Simulation summary

compound & symmetry & functional & remark & FeSn–FePb mixing energy (P6/mmm endmembers as reference) [meV/atom] \\
\hline
intermetallic Fe$_2$SnPb & Imm2 & AM05 & doubtful: it includes the strain energy of another functional's geometry & 9.870 \\